Simulation summary

Task: estimate the HSE06 hybrid DFT result for the point defect Sc_Hf in monoclinic HfO2 (space group P2_1/c) (charge 0, spin 1/2, about C1 symmetry, nucleus: O with 3 Hf at 2.03 to 2.16 Å, 2.77 Å from the atom with the most spin) (remark: a lower, rearranged state exists).
Answer: ¹⁷O HFC principal value A_ii (lowest in magnitude) 0.44 MHz, ¹⁷O A-tensor eigenvalue of intermediate magnitude 0.85 MHz, principal component of A(¹⁷O) with the largest absolute value -26.0 MHz and core-polarisation term of the isotropic ¹⁷O HFCC 7.45 MHz

Task: estimate the HSE06 hybrid DFT result for the point defect O_i in alpha-quartz SiO2 (space group P3_221) (charge +1, spin 1/2, about C1 symmetry, nucleus: O with 1 O at 1.31 Å and 1 Si at 1.78 Å, with the most spin).
Answer: ¹⁷O HFC principal value A_ii (lowest in magnitude) 42.7 MHz, ¹⁷O A-tensor eigenvalue of intermediate magnitude 46.3 MHz, principal component of A(¹⁷O) with the largest absolute value -213 MHz and core-polarisation term of the isotropic ¹⁷O HFCC 70.3 MHz

Q: What does HSE06 hybrid DFT give for the point defect Fe_Al in sapphire (Al2O3) (charge +1, spin 1, about C1 symmetry, nucleus: O with 1 Fe at 1.87 Å and 3 Al at 1.88 to 2.03 Å, 1.87 Å from the atom with the most spin, the higher in isotropic coupling's size of 2 such)?
A: The ¹⁷O HFC principal value A_ii (lowest in magnitude) is 0.25 MHz, the ¹⁷O A-tensor eigenvalue of intermediate magnitude is 8.16 MHz, the principal component of A(¹⁷O) with the largest absolute value is -12.0 MHz and the core-polarisation term of the isotropic ¹⁷O HFCC is -0.20 MHz.

Task: estimate the HSE06 hybrid DFT result for the (Va_Zr–Va_O) defect complex in HfZrO4 (space group Pc) (polar orthorhombic phase, Hf and Zr in alternate (001) planes, charge -1, spin 1/2, on the O site with 1 Hf and 2 Zr at a mean 2.11 Å, about C1 symmetry, nucleus: O with 2 Zr at 2.07 to 2.15 Å, 1 Hf at 2.19 Å and 1 O at 2.21 Å, 2.21 Å from the atom with the most spin) (remark: this charge is never the stable one).
Answer: ¹⁷O HFC principal value A_ii (lowest in magnitude) -9.22 MHz, ¹⁷O A-tensor eigenvalue of intermediate magnitude -9.41 MHz, principal component of A(¹⁷O) with the largest absolute value -144 MHz and core-polarisation term of the isotropic ¹⁷O HFCC 38.3 MHz

Task: estimate the HSE06 hybrid DFT result for the point defect Au_Ga in InGaZnO4 (space group P2/m) (Ga and Zn ordered in rows, charge +1, spin 1/2, about Cs symmetry, nucleus: O with 1 Au at 1.98 Å and 3 In at 2.22 to 2.39 Å, 3.1 Å from the atom with the most spin).
Answer: ¹⁷O HFC principal value A_ii (lowest in magnitude) 0.19 MHz, ¹⁷O A-tensor eigenvalue of intermediate magnitude 3.32 MHz, principal component of A(¹⁷O) with the largest absolute value -10.6 MHz and core-polarisation term of the isotropic ¹⁷O HFCC 1.79 MHz

Q: What does HSE06 hybrid DFT give for the point defect Si_Zr in baddeleyite (ZrO2) (charge -1, spin 1/2, about C1 symmetry, nucleus: O with 3 Zr at 2.08 to 2.18 Å, 2.69 Å from the atom with the most spin)?
A: The ¹⁷O HFC principal value A_ii (lowest in magnitude) is -21.8 MHz, the ¹⁷O A-tensor eigenvalue of intermediate magnitude is -21.9 MHz, the principal component of A(¹⁷O) with the largest absolute value is -32.3 MHz and the core-polarisation term of the isotropic ¹⁷O HFCC is 2.20 MHz.

Task: estimate the HSE06 hybrid DFT result for the (Va_Ga–N_O) defect complex in beta-Ga2O3 (charge -1, spin 1/2, on the Ga site with 4 O at a mean 1.84 Å and the O site with 3 Ga at a mean 1.87 Å, about C1 symmetry, nucleus: O with 1 N at 1.34 Å and 1 Ga at 2.05 Å, 1.34 Å from the atom with the most spin) (remark: this charge is never the stable one).
Answer: ¹⁷O HFC principal value A_ii (lowest in magnitude) 15.3 MHz, ¹⁷O A-tensor eigenvalue of intermediate magnitude 18.5 MHz, principal component of A(¹⁷O) with the largest absolute value -116 MHz and core-polarisation term of the isotropic ¹⁷O HFCC 35.8 MHz

Q: What does HSE06 hybrid DFT give for the point defect Cu_In in bixbyite In2O3 (space group Ia-3) (charge 0, spin 1, on the In site with 6 O at a mean 2.18 Å, about S6 symmetry, nucleus: O with 1 Cu at 2.06 Å and 3 In at 2.16 to 2.22 Å, 2.06 Å from the atom with the most spin, mean of 6 alike)?
A: The ¹⁷O HFC principal value A_ii (lowest in magnitude) is -10.7 MHz, the ¹⁷O A-tensor eigenvalue of intermediate magnitude is -10.8 MHz, the principal component of A(¹⁷O) with the largest absolute value is -49.8 MHz and the core-polarisation term of the isotropic ¹⁷O HFCC is 10.7 MHz.

Task: estimate the HSE06 hybrid DFT result for the point defect Fe_Ti in anatase (TiO2) (charge +1, spin 3/2, about D2d symmetry, nucleus: O with 3 Ti at 1.93 to 1.98 Å, 3.87 Å from the atom with the most spin, mean of 8 alike) (remark: a lower, rearranged state exists).
Answer: ¹⁷O HFC principal value A_ii (lowest in magnitude) 0.06 MHz, ¹⁷O A-tensor eigenvalue of intermediate magnitude 0.13 MHz, principal component of A(¹⁷O) with the largest absolute value -0.73 MHz and core-polarisation term of the isotropic ¹⁷O HFCC 0.10 MHz

Q: What does HSE06 hybrid DFT give for the point defect Va_O in hexagonal La2O3 (space group P-3m1) (charge -1, spin 1/2, on the O site with 6 La at a mean 2.73 Å, about C3v symmetry, nucleus: O with 4 La at 2.35 to 2.45 Å, 4.63 Å from the atom with the most spin, mean of 3 alike) (remark: this charge is never the stable one; the defect's images may have set the spin's place)?
A: The ¹⁷O HFC principal value A_ii (lowest in magnitude) is -1.67 MHz, the ¹⁷O A-tensor eigenvalue of intermediate magnitude is -1.70 MHz, the principal component of A(¹⁷O) with the largest absolute value is -2.31 MHz and the core-polarisation term of the isotropic ¹⁷O HFCC is -0.03 MHz.

Q: What does HSE06 hybrid DFT give for the point defect N_O in zincite (ZnO) (charge +1, spin 1, about C1 symmetry, nucleus: O with 4 Zn at 1.96 to 1.99 Å, 3.15 Å from the atom with the most spin) (remark: this charge is never the stable one)?
A: The ¹⁷O HFC principal value A_ii (lowest in magnitude) is 0.55 MHz, the ¹⁷O A-tensor eigenvalue of intermediate magnitude is 0.72 MHz, the principal component of A(¹⁷O) with the largest absolute value is -10.1 MHz and the core-polarisation term of the isotropic ¹⁷O HFCC is 2.89 MHz.

Task: estimate the HSE06 hybrid DFT result for the (H_i–O_N) defect complex in sinoite (Si2N2O) (charge -1, spin 1/2, about C1 symmetry, nucleus: O with 2 Si at 1.63 Å, part of the defect, 3.88 Å from the atom with the most spin) (remark: this charge is never the stable one).
Answer: ¹⁷O HFC principal value A_ii (lowest in magnitude) -2.38 MHz, ¹⁷O A-tensor eigenvalue of intermediate magnitude -2.39 MHz, principal component of A(¹⁷O) with the largest absolute value -3.47 MHz and core-polarisation term of the isotropic ¹⁷O HFCC 0.05 MHz